Calculated properties

[r²SCAN] SrRhSi6 [P4/mmm], on the lattice of SrRhAl6: mean NN distance = 2.611 angstrom, mean radius of the first coordination shell around the silicon site = 2.728 angstrom
[r²SCAN] CdO [Fm-3m], -2.4% [001] uniaxial strain, lateral dimensions fixed: mean NN distance = 2.296 angstrom, shortest Cd nearest-neighbour distance = 2.296 angstrom, distance from cadmium to the furthest atom in its first coordination sphere = 2.353 angstrom
[r²SCAN] Ta2TiNb3 [R-3m], at the lattice parameters of Ta2Nb3V: mean NN distance = 2.777 angstrom, Ti-site bond length averaged over the 6 nearest neighbours = 2.630 angstrom
[r²SCAN] LaPdMnGe2 [I-4m2], +2% biaxial strain parallel to (110), zero out-of-plane strain: mean NN distance = 2.730 angstrom, shortest Mn nearest-neighbour distance = 2.589 angstrom, distance from manganese to the furthest atom in its first coordination sphere = 2.589 angstrom
[r²SCAN] Ge5Si [P3m1], +1.6% [0001] uniaxial strain, lateral dimensions fixed: mean NN distance = 2.440 angstrom, shortest Ge nearest-neighbour distance = 2.425 angstrom, distance from germanium to the furthest atom in its first coordination sphere = 2.489 angstrom
[r2SCAN+rVV10] Tl2Pb2S3 [C2/m], +2% biaxial strain parallel to (001), zero out-of-plane strain: mean NN distance = 2.791 angstrom, shortest Tl nearest-neighbour distance = 2.944 angstrom, distance from thallium to the furthest atom in its first coordination sphere = 3.272 angstrom
[r²SCAN] Cu6In2N [Fm-3m], at the lattice parameters of Ni6In2N: mean NN distance = 2.131 angstrom, mean radius of the first coordination shell around the copper site = 1.978 angstrom
[HSE] Ca3NBi [P63/mmc], at the lattice parameters of Ca3NSb: mean NN distance = 2.554 angstrom, Bi-site bond length averaged over the 12 nearest neighbours = 3.556 angstrom
[HSE] MgZn4Se2Te3 [I-4m2], +2.4% [001] uniaxial strain, lateral dimensions fixed: mean NN distance = 2.609 angstrom, shortest Mg nearest-neighbour distance = 2.610 angstrom, distance from magnesium to the furthest atom in its first coordination sphere = 2.610 angstrom
[HSE] Li2HgSnSeTe3 [Cm], +2.4% uniaxial strain along [010], other dimensions held: mean NN distance = 2.664 angstrom, shortest Se nearest-neighbour distance = 2.558 angstrom, distance from selenium to the furthest atom in its first coordination sphere = 2.768 angstrom
[r²SCAN] KNaTl2Cl4 [P2/m], at the lattice parameters of KNaTl2Br4: mean NN distance = 3.178 angstrom, Cl-site bond length averaged over the 6 nearest neighbours = 3.254 angstrom
[GGA-PBEsol] In2AlGaS4 [P1], at the lattice parameters of In2AlGaSe4: mean NN distance = 2.445 angstrom, S-site bond length averaged over the 2 nearest neighbours = 2.304 angstrom
[r2SCAN+rVV10] MnGe2I6 [C2/m], on the lattice of MgGe2I6: mean NN distance = 2.945 angstrom, Mn-site bond length averaged over the 6 nearest neighbours = 2.915 angstrom
[HSE] SnO2 [C2/m] (remark: doubtful: two programs disagree under PBEsol): mean NN distance = 2.035 angstrom, b-axis lattice constant = 8.814 angstrom
[HSE] Cs4RbCuO2Te [P4/mmm], sheared by +1.12% between the [110] and [001] axes: mean NN distance = 2.689 angstrom, shortest Cu nearest-neighbour distance = 1.799 angstrom, distance from copper to the furthest atom in its first coordination sphere = 1.799 angstrom
[GGA-PBEsol] TaAlC2 [P4/mmm], on the lattice of HfAlC2: mean NN distance = 2.218 angstrom, Ta-site bond length averaged over the 6 nearest neighbours = 2.240 angstrom
[r²SCAN] Ir5In [P-62m], at the lattice parameters of Pt5In: mean NN distance = 2.722 angstrom, Ir-site bond length averaged over the 12 nearest neighbours = 2.822 angstrom
[r²SCAN] AuAgCl6 [P312], sheared by +3.38% between the [0001] and [1-100] axes: mean NN distance = 2.402 angstrom, shortest Cl nearest-neighbour distance = 2.375 angstrom, distance from chlorine to the furthest atom in its first coordination sphere = 2.682 angstrom
[r²SCAN] CsO3 [P21], at the lattice parameters of RbO3: mean NN distance = 1.734 angstrom, Cs-site bond length averaged over the 10 nearest neighbours = 3.056 angstrom
[r²SCAN] BaS2 [I4/mcm], +1.5% biaxial strain parallel to (001), zero out-of-plane strain: mean NN distance = 2.510 angstrom, shortest S nearest-neighbour distance = 2.111 angstrom, distance from sulfur to the furthest atom in its first coordination sphere = 2.111 angstrom
[r²SCAN] B5N4Sb [Imm2], at the lattice parameters of B5N4As: mean NN distance = 1.598 angstrom, Sb-site bond length averaged over the 4 nearest neighbours = 2.095 angstrom
[r²SCAN] HfTe [I41md], sheared by +2.25% between the [110] and [001] axes: mean NN distance = 2.880 angstrom, shortest Te nearest-neighbour distance = 2.880 angstrom, distance from tellurium to the furthest atom in its first coordination sphere = 2.902 angstrom
[r²SCAN] Ga4AlN2As3 [R3m], at the lattice parameters of Ga4AlN2P3: mean NN distance = 2.098 angstrom, As-site bond length averaged over the 4 nearest neighbours = 2.315 angstrom
[r²SCAN] CoB [Pnma], sheared by +1.5% between the [001] and [010] axes: mean NN distance = 1.945 angstrom, shortest B nearest-neighbour distance = 1.826 angstrom, distance from boron to the furthest atom in its first coordination sphere = 2.129 angstrom
[r²SCAN] orthorhombic YInO3, sheared by +0.75% between the [001] and [010] axes: mean NN distance = 2.165 angstrom, shortest O nearest-neighbour distance = 2.130 angstrom, distance from oxygen to the furthest atom in its first coordination sphere = 2.313 angstrom
[GGA-PBEsol] SnHfS2Se2 [C2], at the lattice parameters of SnPtS2Se2: mean NN distance = 2.499 angstrom, Hf-site bond length averaged over the 4 nearest neighbours = 2.470 angstrom
[r²SCAN] Mn2RhIn [F-43m], on the lattice of Mn2CoIn: mean NN distance = 2.672 angstrom, Rh-site bond length averaged over the 8 nearest neighbours = 2.672 angstrom
[r²SCAN] Sr4TeSe3 [R-3m], on the lattice of Ba4TeSe3: mean NN distance = 3.359 angstrom, Sr-site bond length averaged over the 6 nearest neighbours = 3.376 angstrom
[r²SCAN] CdZnPb2As4 [I-4], at the lattice parameters of CdZnPb2Sb4: mean NN distance = 2.755 angstrom, As-site bond length averaged over the 4 nearest neighbours = 2.830 angstrom
[r²SCAN] LaC3O6H3 [R3m], on the lattice of LuC3O6H3: mean NN distance = 1.264 angstrom, La-site bond length averaged over the 9 nearest neighbours = 2.445 angstrom
[r²SCAN] Li2CdIn [F-43m], at the lattice parameters of Li2IrIn: mean NN distance = 2.712 angstrom, Cd-site bond length averaged over the 8 nearest neighbours = 2.712 angstrom
[HSE] CaPbTe2 [P4/mmm], at the lattice parameters of CaSnTe2: mean NN distance = 3.187 angstrom, Pb-site bond length averaged over the 6 nearest neighbours = 3.189 angstrom